BaMg5Au2 [Immm], (010) slab, thickness t = 12.4 Å
functional: DFT (PBEsol)
near-Fermi-level density of states (DOS, window half-width ≈ 0.2 eV): 0.556 states/eV per atom

Pd6BBi2 [Fm-3m], (111) slab, thickness t = 19.3 Å
functional: DFT (PBEsol)
near-Fermi-level density of states (DOS, window half-width ≈ 0.2 eV): 0.560 states/eV per atom

Y3PtIn5 [P-62m], (10-10) slab, thickness t = 19.2 Å
functional: HSEsol
near-Fermi-level density of states (DOS, window half-width ≈ 0.2 eV): 0.353 states/eV per atom

Mn3Co [P4/mmm], (110) slab, thickness t = 7.9 Å
functional: DFT (PBEsol)
remark: doubtful
near-Fermi-level density of states (DOS, window half-width ≈ 0.2 eV): 0.940 states/eV per atom
spin polarisation of the electronic states near the Fermi level: 30.59 %
maximum local spin moment: 3.074 μB

Zr4TiC5 [I4/mmm], (001) surface, 11.5 Å film
functional: DFT (PBEsol)
near-Fermi-level density of states (DOS, window half-width ≈ 0.2 eV): 0.169 states/eV per atom

Co3B [Pnma], (100) slab, thickness t = 10.2 Å
functional: DFT (r2SCAN)
near-Fermi-level density of states (DOS, window half-width ≈ 0.2 eV): 0.758 states/eV per atom
spin polarisation of the electronic states near the Fermi level: -47.57 %
maximum local spin moment: 1.917 μB

Rh2O3(II)-type Fe2O3, (100) slab, thickness t = 13.8 Å
functional: DFT (r2SCAN)
near-Fermi-level density of states (DOS, window half-width ≈ 0.2 eV): 0.345 states/eV per atom
spin polarisation of the electronic states near the Fermi level: -75.46 %
maximum local spin moment: 4.066 μB

Hf3RhCo2Al3 [P-62m], (10-10) surface, 17.8 Å film
functional: hybrid DFT (HSE06)
near-Fermi-level density of states (DOS, window half-width ≈ 0.2 eV): 0.508 states/eV per atom

Ca3Ag2 [P4/mbm], (100) surface, 12.0 Å film
functional: HSE12s+SOC
near-Fermi-level density of states (DOS, window half-width ≈ 0.2 eV): 0.585 states/eV per atom

PtSi, (101) slab, ca. 8 Å thick, outermost platinum exchanged for cobalt
functional: optB86b-vdW
near-Fermi-level density of states (DOS, window half-width ≈ 0.2 eV): 0.576 states/eV per atom

TiCu4 [I4/m]
functional: DFT (r2SCAN)
near-Fermi-level density of states (DOS, window half-width ≈ 0.2 eV): 0.483 states/eV per atom

Cu6InSn [P-6m2], (11-20) slab, thickness t = 10.9 Å
functional: DFT (PBEsol)
near-Fermi-level density of states (DOS, window half-width ≈ 0.2 eV): 0.386 states/eV per atom